Q: What does GGA-PBEsol give for the (001) surface of CaNiIn2 in Cmcm (7.5 Å film)?
A: The surface energy γ is 1.19 J/m2.

Q: What does r²SCAN+rVV10 give for the (010) InGa<sub>2</sub>P<sub>2</sub>Sb surface in Imm2 (t<sub>film</sub> = 8.2 Å)?
A: The surface energy γ is 0.78 J/m2.

Q: What does MS1 give for the (10-10) In<sub>2</sub>AlAs<sub>3</sub> surface in P-3m1 (t<sub>film</sub> = 16.9 Å) (remark: doubtful: it includes the strain energy of another functional's geometry)?
A: The surface energy γ is 0.57 J/m2.

Task: estimate the GGA-PBEsol result for the (110) surface of galena (PbS) in Fm-3m (10.4 Å film).
Answer: surface energy γ 0.55 J/m2